We ran r²SCAN molecular dynamics on the recoil ejection of Si(OH) from the surface of Si(100)-(2×1), with one OH and one H on each dimer, and every OH on the same side of the row (kick along the outward normal to the group Si(OH) as a whole, which has 3 Si-Si bonds to the surface and whose Si lies 2.04 Å below the highest atom, 1.18 nm² cell at 0 K) (remark: this method missed its lab check on differences between elements' cohesive energies; the threshold for a recoil of one of its atoms alone could be quite different) and found that its recoil ejection threshold is 8.45 eV and its E_th(recoil)/E_removal(frozen atoms) is 1.34.

We ran r²SCAN molecular dynamics on the recoil ejection of SiF from the surface of Si0.5Ge0.5(100)-(2×1), with one H on each dimer atom, then modified (H replaced by F: 1.6 per nm²) (kick along the outward normal to the group SiF as a whole, which has 3 Si-Ge bonds to the surface and whose Si lies 1.53 Å below the highest atom, 1.22 nm² cell at 0 K) (remark: not checked against measurements; the threshold for a recoil of one of its atoms alone could be quite different) and found that its recoil ejection threshold is 7.27 eV and its E_th(recoil)/E_removal(frozen atoms) is 1.24.